Compound  Space group  Case  Theory  Remark  Result
bare (0001) face of ruthenium  -  pentakis(dimethylamido)tantalum adsorbed on a full inhibitor layer of bis(dimethylamino)dimethylsilane (bound by SiMe2(NMe2)2 → SiC6H17N2* + ½ H2; 1.9 per nm²), 1.57 nm² cell, gas at 10 Pa  transition-state theory on rev-vdW-DF2//r2SCAN+rVV10  not checked against measurements; with estimated vibrations  log10 θ_eq of the intact molecule at 250 °C, neglecting reactions -10.8
a-In–Ga–Zn–O with cation ratio In:Ga:Zn = 4:1:1  -  Ga atom (bonded to 4 O; 3.93 Å from the defect) at an O vacancy (charge +2; the missing O was bonded to 2 In, 1 Ga and 1 Zn; nearest metals Ga at 2.3 Å, In at 2.3 Å, In at 2.5 Å, Zn at 2.7 Å and In at 3.6 Å)  r²SCAN  not checked against measurements; a learned potential made the glass; includes a lasting rearrangement of the glass; without the cell's charged background, about 0.2 eV higher per unit of positive charge; with the core hole its sign may differ  Ga 1s BE shift (initial state only) vs. mean Ga BE of the defect-free film 0.12 eV; initial-state Ga 1s core-level shift (CLS) from the same atom's binding energy in the pristine structure 0.31 eV
hexagonal Os  P6_3/mmc  free-standing (11-20) nanofilm (thickness 0.41 nm), 3 atomic layers, 300 K, current along [1-100]  PBEsol + non-self-consistent spin-orbit coupling on rescaled r2SCAN geometries  not checked against measurements; functionals differ widely on its moments  ballistic-limit G/W (chemical potential shift Δμ = -0.2 eV) 3.08 G₀/nm; ballistic-limit G/W (chemical potential shift Δμ = -0.1 eV) 3.46 G₀/nm; ballistic-limit G/W (chemical potential shift Δμ = +0.1 eV) 4.59 G₀/nm; ballistic-limit G/W (chemical potential shift Δμ = +0.2 eV) 4.94 G₀/nm
4H-SiC  -  Pt replacing Si, 4H polytype, hexagonal (h) Si site, charge -1, 3 unpaired electrons  HSE06 (partly with r2SCAN force constants) + T-matrix  not checked against measurements; the defect's scattering is probably a little low; a weak resonance can come from the cell's size; leaves out scattering by the defect's spin or reorientation; from a small supercell, whose images affect the defect strongly  frequency of resonant phonon scattering 3.1 THz
Si-I  -  Se–vacancy complex (Se_Si–V_Si), net spin 1 μB at charge +1 and 2 μB at charge 0  DD-r2SCAN  the spin is unsure; such values missed their lab check  vertical emission energy for recombination of a conduction band electron with the defect in charge state +1 0.41 eV; vertical defect-to-conduction-band transition energy, initial charge 0 0.83 eV; classical (Franck-Condon) emission energy for radiative hole capture at charge 0 0.32 eV; vertical optical ionization energy, hole to the valence band, initial charge state +1 0.74 eV
Zn segregated to the coincidence interface between Cu(111) and Ru(0001)  -  one solute atom per 0.72 nm², matched at 13:12 surface cells, rotated by 16.1°, Ru strained by -2.7% and -2.7%  r²SCAN  not checked against measurements; an idealized interface, with no sites tried inside the Ru  solute binding energy at the most stable site relative to a substitutional site in bulk Cu, negative if bound -0.14 eV
HBr on Ir(111) precovered with 0.25 ML O in fcc sites, (2×2) cell  -  coverage 0.98 per nm², intact  r2SCAN+rVV10  at best metastable, as a reacted form is lower in r2SCAN+rVV10  surface deformation energy 0.08 eV; adsorbate preparation energy 0.02 eV; ΔE_int of the deformed adsorbate and slab -0.86 eV; nonlocal vdW term of the adsorption energy -0.27 eV; change in zero-point energy upon adsorption 0.05 eV; highest harmonic wavenumber of the adsorbate 2225 1/cm
gaseous TeBr2  -  name: tellurium dibromide  ωB97X-D3(BJ)  -  vibrational zero-point energy 0.040 eV
gaseous SnCl(OH)2⁺  -  singlet, cation of: chlorodihydroxotin  ωB97X-D3(BJ)  -  vibrational zero-point energy 0.772 eV; lowest harmonic vibrational wavenumber 119 1/cm; ω_max (harmonic) 3811 1/cm
H interstitial near the nitrided SiO2/4H-SiC interface on the polar (0001) and (000-1) faces  -  4.9 Å into the 4H-SiC from interface 1, the Si face, (0001), of 4H-SiC against nitrided SiO2, bonded to 1 C + 1 Si at charge +1, bonded to 4 Si at charge -1, Fermi level at the VBM of 4H-SiC, against H2 molecules  HISS  one site in one model; its depth differs with its charge; not checked against measurements  defect formation energy E_f for q = -1 4.63 eV
cubic Cu  Fm-3m  substitutional Au dopant  LAK + defect scattering theory  spin-orbit coupling would change it  residual resistivity per atomic percent in the dilute limit 0.334 μΩ cm per at.%
gas-phase reaction Ge(iBu)4 → GeH(iBu)3 + Me2C=CH2  -  -  r2SCAN-D4//PBE0-D3(BJ)  not checked against measurements  ΔH_298K for the reaction 96.5 kJ mol⁻¹
interstitial H in amorphous In-Ga-Zn oxide (In:Ga:Zn = 5:1:6)  -  162-atom sample no. 1  HSE06 + transition-state theory with r2SCAN prefactors  a learned potential made the glass; the activation energy is too high, to judge by measurements  Arrhenius activation energy of the defect diffusivity (q = +1, 100–400 °C) 1.10 eV; log D_0 (base 10, D_0 in cm²/s) from the Arrhenius relation D = D_0 exp(-E_a/kT), q = +1, 100 to 400 °C -1.2
Br2 on H-terminated Si0.5Ge0.5(100)-(2×1), with one H per dimer atom  -  coverage 0.82 per nm², intact  RPBE-D3//r2SCAN+rVV10  not checked against measurements; one random arrangement of the alloy; at best metastable, as a reacted form is lower in r2SCAN+rVV10  adsorption energy, defined as E(adsorbate/surface) − E(surface) − E(free adsorbate) -0.41 eV
gas-phase reaction GaMe2(SMe) → GaMe2 + SMe  -  -  r2SCAN-D4//PBE0-D3(BJ)  not checked against measurements  bond dissociation enthalpy, ΔH_298 337.8 kJ mol⁻¹
N_Ni in NiAl(110) (Al/Ni-terminated, site depth 2.1 Å)  -  N relaxes off the site  BEEF-vdW on rescaled rev-vdW-DF2 geometries  the same calculation in rev-vdW-DF2 missed its lab check on pure metals; metastable, as the impurity lies lower away from the site  ΔE for host + NH3(g) → host with N replacing one Ni + 3/2 H2(g) + Ni(s, ferromagnetic) 2.40 eV; ΔE_seg (this site minus the equivalent site at 4.2 Å depth) -0.06 eV